DFT results

Task: estimate the RPBE on r2SCAN geometries result for Pt diffusing by the vacancy mechanism in NiAl (No. 221) (replacing nickel, with a nickel-site vacancy as its partner) (remark: the same calculation in r2SCAN missed its lab check).
Answer: diffusion activation energy at constant vacancy concentration 2.53 eV

Q: What does r²SCAN give for K_i in a-C:H with 36 at.% H (mean over the most stable site of each cell) (remark: not checked against measurements; the glass is a bond-switching model; charge or spin leaves the guest in some cells; an electronic state is unsure)?
A: The (+1/0) thermodynamic transition level above the valence band edge is 1.70 eV.